First-principles data

Calculations on Mo4GeC2As [P-6m2] with GGA-PBEsol yield a density of states within about 0.2 eV of the Fermi energy of 0.586 states/eV per atom.
Calculations on lead sulfide (PbS) [P6₃mc] (+2% biaxial strain parallel to (0001)) with r2SCAN0 yield a theoretical energy band gap of 1.52 eV. In experiments on unstrained PbS (Fm-3m), the band gap is 0.41 eV (direct).
Calculations on 2H-AlCuO₂ [P6₃/mmc] ((10-10)-plane biaxial strain: +1.5%, cell clamped out of plane) with GGA-PBEsol yield an effective mass of electrons of 0.63 m₀.
Calculations on platinum silicide (Pt₃Si₄) [C2/m] with MACE-MPA-0 (machine-learned potential) yield an enthalpy of formation of -0.55 eV per atom.
With SevenNet-0 (machine-learned potential), we obtain for Fe2Ge4SeTe5 [C2/m] an enthalpy of formation of 0.01 eV per atom.
Calculations on Rh₂MnIn intermetallic [P4/mmm] with AM05 yield a magnetic moment of 1.10 μ_B/atom.
With MACE-MPA-0 (machine-learned potential), we obtain for SrNiGa₆ intermetallic [P4/mmm] a c44 of 32.03 GPa, a Poisson's ratio (Voigt–Reuss–Hill average) of 0.272, a polycrystalline P-wave velocity of 4.133 km s⁻¹, a vt (polycrystal) of 2.315 km s⁻¹ and a Debye temperature ΘD from the average sound velocity of 286.3 K.
With r²SCAN, we obtain for CsTcBr6 [R-3m] (on the lattice of CsTcCl6) a density of states within about 0.2 eV of the Fermi energy of 0.864 states/eV per atom.